DFT results

formula  space group  functional  n_o(589 nm)  c-axis refractive index at 589 nm
CsSmMgCl6  P312  r²SCAN+rVV10 shifted to the HSE06 gap  1.65  1.63